Simulation summary

r²SCAN with semicore states gives a-In–Ga–Zn–O with cation ratio In:Ga:Zn = 3:2:1 (defect-free) (remark: such values missed their lab check, which had only other elements; a learned potential made the glass) a mean absolute C_Q(¹¹⁵In), avg. of 8 quenched samples of 223 MHz, a smallest site-averaged ¹¹⁵In C_Q magnitude among 8 quenched models of 206 MHz, a site-averaged absolute QCC (C_Q) of In-115, maximum among 8 quenched structures of 240 MHz and a 1σ inter-sample scatter of the mean ¹¹⁵In NQCC magnitude, C_Q, over 8 quenched models of 13 MHz.

r2SCAN predicts that Ru solute at the Σ19(331)[1-10] STGB in fcc Cu (substituting for Cu, 0.9 solute atoms per nm²) has a minimum Ru-Cu distance of 2.55 Å, a Bader-analysis charge state of the ruthenium solute (negative = electrons gained) of -0.23 e and an expansion normal to the boundary relative to the clean boundary of 0.00 Å.

RPBE at r²SCAN's lattice predicts that a N-for-O substitution adjacent to an interstitial H atom in rutile germania (charge 0, Cs symmetry, local vibrational mode: the 3rd highest of 3, a bend or wag of H across its bond to N) has a harmonic vibrational frequency of 1049 cm⁻¹.

HISS predicts that vanadium (V, which isn't a vacancy) on Al's site in alpha-Al2O3 (R-3c) (net spin 1 μB at charge +1 and 2 μB at charge 0) (remark: such values missed their lab check) has a vertical transition energy for radiative electron capture, initial charge state +1 of 5.20 eV, a vertical photoionisation energy for electron release from charge state 0 of 7.85 eV, a classical (Franck-Condon) emission energy for radiative hole capture at charge 0 of 1.60 eV and an optical ionization energy (vertical) for hole detrapping from charge +1 of 4.25 eV.

HSE06 gives a F-for-O substitution adjacent to a Sn-for-Hf substitution in m-hafnia (charge 0, spin 1/2, on the O site with 3 Hf at a mean 2.08 Å, about C1 symmetry, nucleus: O with 2 Hf at 2.04 to 2.06 Å and 1 Sn at 2.15 Å, 2.15 Å from the atom with the most spin) (remark: this charge is never the stable one) a smallest-magnitude principal value of the ¹⁷O hyperfine tensor of -26.4 MHz, a principal component of A(¹⁷O) with the second-largest magnitude of -26.6 MHz, a ¹⁷O principal hyperfine coupling constant (largest in magnitude) of -53.0 MHz and a core-polarisation term of the isotropic ¹⁷O HFCC of 6.81 MHz.

rev-vdW-DF2//r²SCAN+rVV10 predicts that the reaction SiH(NMe2)3 → SiH(NMe2)2* + NMe2* (dissociative adsorption) on bare Ge(100), with buckled dimers (p(2×2)) (1.28 nm² cell) (remark: not checked against measurements) has a ΔE_ads before reaction (negative if bound) of -1.24 eV, a reaction energy ΔE, separated reactants → product of -0.95 eV and an energy of the product at the best site found, relative to the separated reactants of -1.15 eV.

harmonic transition-state theory on rev-vdW-DF2 predicts that the surface reaction AlH2(Me-amd)(ads) → AlH2(ads) + Me-amd(ads) on Al/Ru-terminated RuAl(110) (Me-amd: N,N'-dimethylacetamidinate) (remark: this method missed its lab check on barriers; only an estimate, as no saddle converged; further bonds break past the saddle) has a lg(k_fwd/s⁻¹) at 200 °C of -6.1, a lg(k_fwd/s⁻¹) at 300 °C of -3.4, a lg(k_fwd/s⁻¹) at 400 °C of -1.4, a log10 of the reverse reaction rate per site in s⁻¹ at unit coverages and 300 °C of 5.5 and a log10 of the probability of reaction per surface impingement from the gas at 300 °C of 0.0.

r2SCAN predicts that an O atom (bonded to 2 Ga and 1 Zn; 2.88 Å from the defect) at an O vacancy with one H 4.3 Å away (charge +1; as H on metal; the missing O was bonded to 2 In and 1 Ga; the metals nearest to the vacant site are Ga at 1.9 Å, In at 2.4 Å, In at 2.9 Å, Zn at 3.3 Å and Zn at 4.0 Å) in InGaZnO4 in a low-density amorphous state at 4.75 g/cm³ (remark: not checked against measurements; a learned potential made the glass; without the cell's charged background, about 0.2 eV higher per unit of positive charge; with the core hole its sign may differ) has an initial-state O 1s core-level shift (CLS) from the mean O binding energy in the defect-free film of 0.54 eV and an initial-state oxygen 1s core-electron binding energy minus that of the same atom without the defect of 0.12 eV.

r²SCAN on r²SCAN+rVV10 geometries predicts that a surface Rh atom (bonded to H and 9 Rh; level with the adsorbate-free surface's top heavy atom; one of 3 alike) beside the adsorbed product of the step H2O → OH* + H* (H2O dissociates at a bond to H) on uncovered (111) face of rhodium (coverage 1.01 per nm²) (remark: the product may have lower forms) has a ground-state q_Bader(Rh) of 0.00 e, a QTAIM charge of Rh in the presence of the core hole, including the hole's charge of -0.12 e and a range (max − min) of Rh 3d5/2 shifts over like atoms in the initial-state approximation of 0.10 eV.

ωB97X-D3(BJ) predicts that the transition state for the gas-phase protolysis reaction W(OH)3Br2 + H2O → W(OH)4Br + HBr (doublet path, step 1 of 2) has a distance between the W and Br atoms whose bond is broken in the reaction of 3.77 Å, a Mayer bond order for the tungsten–bromine bond that undergoes cleavage in the reaction of 0.11, a distance between the H and O atoms whose bond is broken in the reaction of 1.04 Å, a Mayer bond order for the hydrogen–oxygen bond that undergoes cleavage in the reaction of 0.76, a W-O bond distance (bond that forms during the reaction) of 2.15 Å and a W-O MBO (bond formed on reaction) of 0.48.

HSE06 gives a Hf-for-La substitution adjacent to an Y-for-La substitution in A-type lanthana (charge 0, spin 1/2, about C1 symmetry, nucleus: O with 1 Y at 2.23 Å and 3 La at 2.34 to 2.59 Å, part of the defect, 4.9 Å from the atom with the most spin) (remark: the sign means little, as η is near 1) a quadrupolar coupling constant χ of oxygen-17 of 0.93 MHz and an EFG asymmetry (V_xx − V_yy)/V_zz of 0.92.

r2SCAN predicts that a Ga atom (bonded to 4 O; 3.04 Å from the defect) at an O vacancy (charge +2; the missing O was bonded to 2 In and 1 Ga; nearest metals In at 2.1 Å, In at 2.7 Å, Ga at 3.0 Å, Ga at 3.0 Å and Ga at 3.2 Å) in In-Ga-O in the amorphous phase (In:Ga at. ratio 1:1) (remark: such values missed their lab check; a learned potential made the glass; includes a lasting rearrangement of the glass) has a ⁷¹Ga QCC (C_Q) of -14.8 MHz and an electric-field-gradient (EFG) asymmetry η of 0.40.

PBEsol at r²SCAN's lattice gives a Be-for-Ga substitution adjacent to a vacant N site in GaN (gallium(III) nitride) (charge +2, Cs symmetry, local vibrational mode: the 3rd highest of 5, in a phonon gap) (remark: its lab check passed, but had no case like this) a harmonic vibrational frequency of 453 cm⁻¹.

HSE06-D3(BJ)//r²SCAN+rVV10 predicts that the reaction Ga* + 3 F* + 2 THF(g) → Ga vacancy + GaF3(THF)2(g) at a top Ga atom (originally bonded to 5 F) on GaF3(01-12) at its fivefold site (2.01 nm² cell) (remark: not checked against measurements) has an overall reaction energy, normalized per atom removed of 2.17 eV.

transition-state theory with Eckart tunneling on ωB97M-V//ωB97X-D3(BJ) gives the gas-phase protolysis Ru(C2H5)Cp(CO)2 + H2O2 → Ru(OOH)Cp(CO)2 + C2H6 (remark: this method missed its lab check on rates) a log10 P_rxn (per collision, T = 100 °C, high-pressure limit) of -26.6, a log10 P_rxn (per collision, T = 200 °C, high-pressure limit) of -22.2, a log10 P_rxn (per collision, T = 300 °C, high-pressure limit) of -19.2 and a log10 P_rxn (per collision, T = 400 °C, high-pressure limit) of -17.0.

ωB97M-V/SMD//B3LYP-D4 predicts that the Si–Si bond-breaking reaction of OH⁻ with SiH3-SiH3, a cluster model for silicon, in water (1 further explicit water, etchant at 1 mol/L, associative path) (remark: this method missed its lab check; the change with temperature is unreliable; with so few waters the barrier may be far off) has a Gibbs energy of activation at 80 °C taken as the largest increase from the reactants or any preceding minimum of 42.7 kJ mol⁻¹ and a common logarithm of the transition-state theory (TST) rate per bond per second in 1 molar etchant at 80 °C of 6.5.

RPBE//rev-vdW-DF2 predicts that the reaction Hf(MeCp)2N* → Hf(MeCp)2* + N* on Hf/N-terminated HfN(100) (remark: an adsorbate's ring lies on the surface, and has nearly left its metal; the barrier may be far too high, as the path may not begin at the reactant's lowest pose) has an intrinsic activation energy of the surface step, from the adsorbed reactant of 2.51 eV.

r²SCAN with semicore states predicts that an O atom (bonded to 2 Ga and 1 Zn at 1.82 to 2.02 Å) in Ga-Zn-O in the amorphous phase (Ga:Zn at. ratio 1:1) (defect-free, quenched sample 7) (remark: such values missed their lab check; a learned potential made the glass) has a ¹⁷O quadrupole coupling constant (C_Q) of 4.92 MHz.

HSE06-D3//r²SCAN+rVV10 gives NF3 on clean β-Si3N4(0001) (coverage 0.67 per nm², reacted: split into N (on N) and 3 × F (on Si), 3 F-N bonds opened) (remark: not checked against measurements; the surface is metastable, as it has a lower form; other products may be lower) a reactive adsorption energy relative to the gas-phase molecule (negative = exothermic) of -13.09 eV.

LDA on r²SCAN+rVV10 geometries predicts that an isolated slab with 8 metal-atom layers built from bulk P42/nmc Hf0.5Zr0.5O2 in the (100) orientation (indexed on a 3.6 × 3.6 × 5.2 Å cell, Hf and Zr in alternate planes, with 3 × (O replaced by NH) on each face per 37 Å² cell) (remark: not checked against measurements; the bare film is only metastable; it may have no barrier to the lower form; only metastable) has a formation energy per NH replacing one O of the pristine slab, using NH3 and producing H2O (negative if favorable) of 0.781 eV.

harmonic transition-state theory on rev-vdW-DF2 predicts that the reaction Co(CH3CH(CH2)CH3)(tmeda)Cl* + H* → Co(tmeda)Cl* + CH3CH(CH3)CH3* on Al/Co-terminated CoAl(110) (tmeda: tetramethylethylenediamine) (remark: this method missed its lab check on barriers; the program warned about an electronic state; the barrier may be far too high, as the path may not begin at the reactant's lowest pose; the path may not begin at the reactant's pose) has a log10 of the reverse reaction rate per site in s⁻¹ at unit coverages and 300 °C of 1.0.

r²SCAN+rVV10 predicts that an adatom of Ni on free-standing monolayer 1T-SnSe2 (remark: the adatom has sunk in, nearly as a split interstitial; such values missed their lab check) has a transition level ε(+1/0) measured from the VBM of 0.43 eV, a donor ionization energy (+1/0) of 0.67 eV and a CTL (+1/0) w.r.t. vacuum of -5.90 eV.

B2GP-PLYP-D3(BJ)//ωB97X-D3(BJ) gives the gas-phase dissociative ionization e⁻ + Ti(CH2Ph)Cl3 → Ti(CH2Ph)Cl2⁺ (rearranged) + Cl + 2 e⁻ (remark: not checked against measurements) a thermochemical threshold at 0 K of 10.43 eV.

LAK on r²SCAN geometries gives an O atom (bonded to 2 Ga at 1.81 to 1.86 Å) in a-In–Ga–Zn–O with cation ratio In:Ga:Zn = 1:2:1 (defect-free, quenched sample 8) (remark: such values missed their lab check; a learned potential made the glass) a ¹⁷O quadrupole coupling constant (C_Q) of 4.49 MHz.

LAK ΔSCF on r²SCAN geometries gives an In atom (with a share of the trapped electrons; neighbours O at 2.17, 2.17, 2.25 and 2.33 Å; nearest metal In at 2.91 Å; 2.66 Å from the defect) at an O vacancy holding one H (charge -1; as H on metal; the missing O was bonded to 3 In and 1 Ga; nearest metals In at 1.9 Å, In at 2.0 Å, Ga at 2.1 Å, In at 2.7 Å and Ga at 3.7 Å) in In-Ga-O in the amorphous phase (In:Ga at. ratio 3:1) (remark: not checked against measurements; a learned potential made the glass; it may ionize in a larger cell; metals trap two of the electrons, and in HSE06 such forms are almost never as stable as charge +1; without the cell's charged background, about 0.2 eV higher per unit of positive charge) a ΔE_B(In 3d) with respect to the pristine-film In average of -0.36 eV.

r²SCAN ΔSCF on r²SCAN+rVV10 geometries gives a C atom (in C13H17HfO; bonded to 3 H and C; 3.0 Å above the adsorbate-free surface's top heavy atom) of reacted Hf(MeCp)2Me(OMe) (split into C13H17HfO (on Mo and O) and CH3 (on Mo)) on p(2×1)-O/Mo(110) (0.5 ML, threefold hollow) (coverage 0.55 per nm²) (remark: its lab check passed, but had no case like this; other products may be lower) a C 1s core-level binding energy relative to E_F (calibrated against one experimental peak) of 285.13 eV.

ωB97M-V//ωB97X-D3(BJ) (ωB97X-V for some structures) gives the reactant complex of the gas-phase protolysis RuOF4 + H2O2 → RuO(OOH)F3 + HF (singlet) (remark: not checked against measurements) an enthalpy minus the summed enthalpies of the isolated reactants, all at 298 K of -50.5 kJ mol⁻¹.

r2SCAN predicts that a Mo-for-In substitution adjacent to interstitial O in bixbyite indium(III) oxide (Ia-3, no. 206) (charge +1, C1 symmetry, atom: the defect's O, with 1 Mo, 2 In and 4 O as neighbours) has a largest eigenvalue of the on-site force-constant matrix (all other atoms held fixed) of 31.6 eV/Å², an on-site force constant along the intermediate principal axis (all other atoms fixed) of 13.8 eV/Å² and a minimum principal value of the onsite force-constant tensor Φ_ii (all other atoms clamped) of 4.58 eV/Å².

rev-vdW-DF2 + harmonic transition-state theory predicts that N out-diffusion at Al-terminated Al3Ti(110) (1.4 N atoms/nm², from its most stable site 2.15 to 5 Å deep to that up to 2.15 Å deep) (remark: not checked against measurements) has a log₁₀[k(200 °C)/s⁻¹] of -0.3, a log₁₀[k(300 °C)/s⁻¹] of 2.0 and a log₁₀[k(400 °C)/s⁻¹] of 3.6.

r2SCAN gives AlAs (aluminum arsenide) (F-43m, no. 216) (in shear on (110) along [1-10], other stresses relaxed) a stored elastic energy under 21% shear deformation of 90.5 meV atom⁻¹, a stored elastic energy under 24.5% shear deformation of 120.9 meV atom⁻¹, a stored elastic energy under 28% shear deformation of 154.9 meV atom⁻¹, a stored elastic energy under 31.5% shear deformation of 192.5 meV atom⁻¹, a stored elastic energy under 35% shear deformation of 233.5 meV atom⁻¹ and a stored elastic energy under 38.5% shear deformation of 277.0 meV atom⁻¹.

r²SCAN ΔSCF on r²SCAN+rVV10 geometries gives a surface Zn atom (bonded to 3 O, and to N of the adsorbate; 0.1 Å above the adsorbate-free surface's top heavy atom; one of 2 alike) beside the adsorbed product of the step SiH(NMe2)3 → SiH(NMe2)2* + NMe2* on clean (10-10) surface of wurtzite ZnO (coverage 0.75 per nm²) (remark: its lab check passed, but had no case like this; its calibration, in a metal, may not carry over; the product may have lower forms) an E_B(Zn 2p3/2) (adsorbate-free surface E_vac = 0, calibrated to one experimental line) of 1025.94 eV.

HSE06 on r²SCAN+rVV10 geometries predicts that antipolar orthorhombic (Pbca) ZrO2 with Mg on 3.12% of the cation sites, compensating vacancies on 1.56% of the O sites and uncompensated vacancies on 1.56% of the O sites (stress-free, one quasi-random Zr31MgO62 cell) (remark: not checked against measurements) has a highest occupied energy level vs. that of the polar Pca2_1 polymorph, aligned on the anions of -0.08 eV and a conduction-band offset relative to the polar Pca21 phase (anion-aligned) of -0.12 eV.